Task: estimate the WC result for the (10-10) surface plane of Sn2SrSe3 (space group P-3m1, no. 164) (t_film = 14.8 Å) (remark: doubtful: it includes the strain energy of another functional's geometry).
Answer: surface energy γ 0.5 J m-2

Task: estimate the r²SCAN result for the (1 1 0) surface plane of Pd2PtMg3 (space group P4/mmm, no. 123) (t_film = 12.7 Å).
Answer: vacuum work function 4.1 eV

Q: What does PBEsol give for the Ru_Ti (q = 0) defect (next to 1 Al, 8 Ru and 5 Ti) in Al3Ru8Ti5 (space group P2/m, no. 10) (32-atom host supercell, chemical potentials taken from the elemental phases)?
A: The formation energy is 2.6 eV.

Task: estimate the r²SCAN result for the (1 1 0) surface plane of PdTa (space group P4/nmm, no. 129) (t_film = 4.6 Å).
Answer: mean nearest-neighbour distance 2.556 angstrom, slab thickness between the outermost nuclei 2.338 angstrom and smallest interatomic separation 2.556 angstrom

Task: estimate the PBEsol result for CoIrLaO6 (space group P312, no. 149).
Answer: c13 112.2 GPa, c33 170.9 GPa, c44 54.79 GPa, largest local magnetic moment (spin contribution) 0.819 μ_B, VRH Poisson's ratio 0.356 and polycrystalline longitudinal sound velocity 5.495 km s⁻¹

Task: estimate the LDA result for the (100) surface of Au4InSi (space group P-1) (4.5 Å film) (remark: doubtful: it includes the strain energy of another functional's geometry).
Answer: surface energy γ 1.2 J m-2

Q: What does TASK give for AlLi2SrSe4 (space group I222, no. 23)?
A: The theoretical energy gap is 0.0 eV.

Q: What does HSE06 give for the (100) surface of Fr2WOCl5 (space group I4mm) (14.3 Å film)?
A: The theoretical energy gap is 0.0 eV.

Q: What does HISS give for the V_Pt (q = 0) defect (5-fold site) in Ga2Pt2Ba (space group P4/nmm, no. 129) (30-atom host supercell)?
A: The electronic density of states near the Fermi level (within about 0.4 eV) is 0.413 states/eV per atom.

Q: What does r²SCAN give for ordered Cs1.5K0.5H2SSe (space group P1, no. 1)?
A: The E_f is -0.9 eV atom⁻¹.

Q: What does PET-MAD-S 1.6 (machine-learned potential) give for Mg2PdAl (space group P63/mmc)?
A: The volume is 18 Å^3/atom.

Q: What does r²SCAN give for the Ag_Co defect in Co3Si (space group P6_3/mmc, no. 194) (substitution level 1/18)?
A: The cell parameter a is 4.949 angstrom, the c-axis length is 3.950 angstrom, the average of the 12 shortest interatomic distances from the doping site is 2.530 angstrom and the relative variation of the volume per atom is 3.160 %.

Q: What does MACE-MPA-0 (machine-learned potential) give for AgBa2Si (space group R3m, no. 160) (remark: without LO-TO splitting)?
A: The ω_max(Γ) is 182 cm-1.

Task: estimate the AM05 result for the In_Ir defect in L12 Ir3Ti (substitution level 1/24) (remark: doubtful: it includes the strain energy of another functional's geometry).
Answer: ΔE_sub 0.9 eV

Task: estimate the r²SCAN result for VSiTe (space group P4/nmm, no. 129) (remark: doubtful: it includes the strain energy of another functional's geometry).
Answer: E_f -0.3 eV atom⁻¹

Q: What does optB88-vdW give for Cu7MgAu6 (space group Amm2, no. 38)?
A: The electronic density of states near the Fermi level (within about 0.4 eV) is 0.287 states/eV per atom.

Task: estimate the PBEsol result for RhBa4As (space group P-1, no. 2).
Answer: cell parameter a 4.570 angstrom, lattice constant b 8.037 angstrom, crystal density 4.324 g/cm3, mean nearest-neighbour distance 3.069 angstrom and average distance d_avg from As to the 6 nearest atoms 3.181 angstrom

Task: estimate the PBEsol result for Al5Rh6Ti (space group Cmmm, no. 65) (remark: without LO-TO splitting).
Answer: ω_max(Γ) 390 cm-1

Task: estimate the BEEF-vdW result for the (11-20) surface plane of In3La4 (space group R-3, no. 148) (t_film = 14.6 Å) (remark: doubtful: it includes the strain energy of another functional's geometry).
Answer: surface energy γ 0.8 J m-2

Task: estimate the PET-MAD-S 1.6+D3(BJ) (machine-learned potential) result for Al2Ga3SbN3As3 (space group P31m, no. 157).
Answer: lowest optical phonon frequency at Γ (imaginary shown as negative) 14.48 cm-1

Q: What does r²SCAN+D3(BJ) give for the V_Ti (q = 0) defect (site 2 of 2) in SnTiS2Se2 (space group P3m1, no. 156) (48-atom host supercell) (remark: doubtful: the cell, or its vacuum, may be too small for this result)?
A: The mean outward relaxation of the nearest neighbours around the defect is 0.226 angstrom and the greatest distance moved by any host atom is 0.572 angstrom.

Q: What does r²SCAN+SOC give for the Pd_Au defect in AuPtCa2 (space group P4/mmm, no. 123) (substitution level 1/8)?
A: The electronic density of states near the Fermi level (within about 0.4 eV) is 0.415 states/eV per atom.

Task: estimate the HSE06 result for the (100) surface of Hf2CuIn (space group I4/mmm) (6.6 Å film).
Answer: electronic density of states near the Fermi level (within about 0.2 eV) 0.835 states/eV per atom

Q: What does HSE06 give for the P_i (q = 0) defect in Sc8P3Te3S (space group R-3m, no. 166) (30-atom host supercell)?
A: The electronic density of states near the Fermi level (within about 0.4 eV) is 0.363 states/eV per atom.